DFT results

CsMg₃CdP₃ in Pmm2; r²SCAN+D3(BJ); V/N: 24.7 Å^3/atom
AsFCl2 in Cm; rev-vdW-DF2; V/N: 25.1 Å^3/atom